Computed values

formula; functional; remark; result
P21/c SrNb2O6(011) on P21/c TaON(111); r²SCAN+rVV10; -; "work of separation 0.835 J/m²; shortest distance across 1.97 Å; interface dipole -1.77 eV"
rhombohedral Pd20Te7(01-12)/orthorhombic PbZrO3(100) stack; r²SCAN+rVV10; this method failed a lab check: work of separation; work of separation 0.961 J/m²
hexagonal TaS2(0001)/monoclinic Ba3As14(011) stack; r²SCAN+rVV10; this method failed a lab check: work of separation; work of separation 0.461 J/m²
cubic YSb(100)/orthorhombic YF3(010) stack; r²SCAN+rVV10; this method failed a lab check: work of separation; work of separation 0.615 J/m²
cubic LaAlO3(110)/tetragonal SnO2(100) stack; r²SCAN+rVV10; -; "work of separation 2.00 J/m²; shortest distance across 1.84 Å; interface dipole -1.10 eV"
Cr(110) on a Sn-terminated Ti2SnC(0001) (211 MAX type) substrate; r²SCAN+rVV10; -; "work of separation 3.23 J/m²; work of adhesion (at most twice the metal's surface energy) 3.23 J/m²; contact angle 88.2 degrees; spacing 2.38 Å"
I4/mmm Ba2PbO4(001) on Pm-3m KHgF3(100), fit 2; r²SCAN+rVV10; -; "work of separation 1.73 J/m²; shortest distance across 2.14 Å; interface dipole -0.243 eV"
bcc Mo(110)/hexagonal SrPd5(10-10) stack; r²SCAN+rVV10; -; "work of separation 4.36 J/m²; shortest distance across 2.54 Å; contact potential -0.684 eV"